Simulation summary

1. TeS4O14 in P21/c: r²SCAN+D4 ΔE_f -1.20 eV atom⁻¹
2. Co4RhPt3 in R-3m, no. 166: r2SCAN ΔE_f -0.04 eV atom⁻¹
3. TmCrGe in I4/mmm, no. 139: r2SCAN ΔE_f -0.63 eV atom⁻¹
4. Ni2Pd2Au in P-3: r2SCAN ΔE_f 0.01 eV atom⁻¹
5. ZrSe2S in Pnma: r²SCAN+rVV10 ΔE_f -1.33 eV atom⁻¹
6. BiMoO4 in P2_1/c, no. 14: r²SCAN+rVV10 ΔE_f -1.81 eV atom⁻¹
7. Cu3RuO5 in P4/nmm: r2SCAN ΔE_f -0.72 eV atom⁻¹
8. Ta4CuC in Pm, no. 6: r2SCAN ΔE_f -0.30 eV atom⁻¹
9. TlRuO4 in P2, no. 3: r2SCAN ΔE_f -0.93 eV atom⁻¹
10. Ag2BiXeF11 in C2/c, no. 15: r²SCAN+rVV10 ΔE_f -1.47 eV atom⁻¹
11. Cu2SnTaTe5 in P-1, no. 2: r²SCAN+rVV10 ΔE_f -0.22 eV atom⁻¹
12. Y2ZrGeTe6 in P2, no. 3: r²SCAN+rVV10 ΔE_f -1.13 eV atom⁻¹
13. Co2PtS3 in P-4m2, no. 115: r²SCAN+rVV10 ΔE_f -0.49 eV atom⁻¹
14. Li5Fe4Co2As6 in Cmm2, no. 35: r2SCAN ΔE_f -0.42 eV atom⁻¹
15. SnVO2 in Pc, no. 7: r²SCAN+U+rVV10 ΔE_f -1.90 eV atom⁻¹
16. NiSi2Se5F in Pc, no. 7: r²SCAN+rVV10 ΔE_f -0.79 eV atom⁻¹
17. ZnNbF6 in Pnma, no. 62: r2SCAN ΔE_f -2.98 eV atom⁻¹
18. In2HfGeTe6 in P-3, no. 147: r²SCAN+rVV10 ΔE_f -0.50 eV atom⁻¹
19. InZr2SiN5 in Pbcn, no. 60: r2SCAN ΔE_f -1.15 eV atom⁻¹
20. TiTl2 in R-3m, no. 166: optB86b-vdW ΔE_f 0.26 eV atom⁻¹
21. CdMoN2 in P6_3/mmc, no. 194: r2SCAN ΔE_f -0.17 eV atom⁻¹
22. Ni2FeNbO6 in R3, no. 146: r²SCAN+U ΔE_f -1.96 eV atom⁻¹
23. Sc7Pd3H8 in P63mc: r2SCAN ΔE_f -0.61 eV atom⁻¹
24. Y3NiO6 in P21/c: r²SCAN+U ΔE_f -3.18 eV atom⁻¹
25. CaSc2GaZrN5 in P3m1, no. 156: r2SCAN ΔE_f -1.63 eV atom⁻¹
26. NbO(SeO3)F in P1: r²SCAN+rVV10 ΔE_f -2.08 eV atom⁻¹
27. mackinawite (FeS) in P4/nmm: r2SCAN ΔE_f -0.55 eV atom⁻¹ [measured: FeS (troilite, α, P-62c): formation enthalpy -23.9 kcal/mol]
28. Pd3InAs3 in Pmn2_1, no. 31: r²SCAN+rVV10 ΔE_f -0.35 eV atom⁻¹
29. Co6AgAl in R-3m, no. 166: r2SCAN ΔE_f 0.10 eV atom⁻¹
30. Co2Zn3Sb4 in P6_3/mmc, no. 194: r²SCAN+rVV10 ΔE_f 0.05 eV atom⁻¹
31. Ni2AlO4 in Fd-3m: r²SCAN+U ΔE_f -1.88 eV atom⁻¹
32. sillimanite (Al2SiO5): SCAN ΔE_f -3.24 eV atom⁻¹ [measured: formation enthalpy -3.3525 eV/atom (sillimanite, 298 K, adjusted within uncertainties for consistency among polymorphs, calorimetry and phase equilibria)]